## triclinic As3 Ga2 In4 Sb3 in No. 1, neutral Ga-on-Sb antisite defect (GaSb) (next to 1 Ga and 3 In), 36-atom cell, μi = μi(pure element)
r2SCAN+D3(BJ)+SOC results
remark: doubtful: it includes the strain energy of another functional's geometry
defect formation energy: 1.37 eV

## Cd3HgS3Se in Cm, In substituting for Hg, 1 in 4
DFT-r2SCAN results
substitution energy: -0.36 eV

## wurtzite-stannite MgCu2SiSe4, W replacing Si (WSi), 12.5% W-doped
DFT-PBEsol results
remark: doubtful
theoretical widest gap near the Fermi level: 0.485 eV

## rhombohedral Cd1 Hg1 Se1 Te1 (11-20) surface in No. 160, 8.9 Å slab
DFT-PBEsol results
electron affinity: 4.46 eV

## rhombohedral Ca1 O3 Ti1 (10-11) surface in No. 148, 4.4 Å slab
DFT-r2SCAN results
electron affinity: 1.23 eV

## tetragonal Ba1 Pt2 Sc2 in No. 139, Zr replacing Sc (ZrSc), 1 of 10 replaced
DFT-PBEsol results
substitution energy: 0.52 eV

## orthorhombic O1 S1 Si1 in No. 24
WC results
bulk modulus: 35 GPa

## tetragonal As2 Ga1 In2 Sb1 (100) surface in No. 119, 8.6 Å slab
DFT-r2SCAN results
surface energy: 0.50 J/m²

## tetragonal Pd5 S1 Sc1 in No. 123, neutral S self-interstitial (S_{i}), supercell of 28 atoms
rev-vdW-DF2 results
density of states within about 0.4 eV of the Fermi level: 0.438 states/eV per atom

## cubic Au1 Ca4 Mg1 in No. 216, Li replacing Mg (LiMg), 1 of 4 replaced
DFT-PBEsol results
substitution energy: 0.19 eV

## TlSe-type In0.5Ga0.5Se in No. 140, neutral In monovacancy (VIn), supercell of 32 atoms
DFT-PBEsol results
remark: doubtful: a reported test of magnetic order or of stability may not show what is said of it
density of states within about 0.4 eV of the Fermi level: 0.221 states/eV per atom

## tetragonal Cu2 Pd1 in No. 139, neutral H in an interstitial position (H_{i}), Pd-rich case, periodic cell with 27 atoms
optPBE-vdW results
remark: doubtful: it includes the strain energy of another functional's geometry
defect formation energy: 0.49 eV

## tetragonal Ge2 Ru1 Zr2 (100) surface in No. 127, 16.1 Å slab
DFT-HSE06 results
density of states within about 0.2 eV of the Fermi level: 0.418 states/eV per atom

## tetragonal Bi1 In1 in No. 129
DFT-PBEsol results
lattice constant a: 4.884 Å
lattice constant c: 4.911 Å
density: 9.179 g/cm³
mean distance to the nearest neighbour: 3.113 Å
shortest distance between two atoms: 3.113 Å
measured: a = 5.015 Å (tetragonal PbO (B10) type, X-ray diffraction)

## trigonal Ru1 Ta2 in No. 164, Os replacing Ru (OsRu), 1 of 12 replaced
DFT-HSE06 results
substitution energy: -0.01 eV

## monoclinic S3 Se3 Ta1 W2 in No. 8
r2SCAN+D3(BJ) results
volume: 19.5 Å³ per atom

## InGa5Sb3Bi2As in Pmm2
PET-MAD-S 1.6 (machine-learned potential) results
bulk modulus: 46 GPa

## Sc2HfRu3 in P4/mmm, (101) surface, 6.0 Å film
MACE-MPA-0 (machine-learned potential) results
surface energy: 2.27 J/m²

## C15 YbIr2, Ca replacing Yb (CaYb), 1 of 8 replaced
DFT-PBEsol results
density of states within about 0.4 eV of the Fermi level: 0.867 states/eV per atom

## monoclinic C1 Ge2 Si3 in No. 8, neutral Ge self-interstitial (Ge_{i}), supercell of 36 atoms
DFT-PBEsol results
density of states within about 0.4 eV of the Fermi level: 0.104 states/eV per atom

## hexagonal Lu1 Ni1 Pb1 in No. 189
DFT-r2SCAN results
lattice constant a: 7.378 Å
lattice constant c: 3.781 Å
density: 12.32 g/cm³
mean distance to the nearest neighbour: 2.801 Å
mean distance from Ni to its 9 nearest neighbours: 2.850 Å

## monoclinic Ga1 Te5 Y6 in No. 12, neutral Te monovacancy (VTe) (site 2 of 3), 36-atom cell, μi = μi(pure element)
DFT (LDA) results
remark: doubtful: it includes the strain energy of another functional's geometry
defect formation energy: 4.31 eV

## tetragonal Ag1 In2 Nb1 in No. 123
MS-B86bl results
density of states within about 0.4 eV of the Fermi level: 0.344 states/eV per atom

## rhombohedral Cr1 Mg2 S8 Y3 in No. 166, neutral S monovacancy (VS) (next to 1 Mg and 3 Y), 28-atom cell, μi = μi(pure element)
DFT-HSE06 results
remark: doubtful: it includes the strain energy of another functional's geometry
defect formation energy: 4.44 eV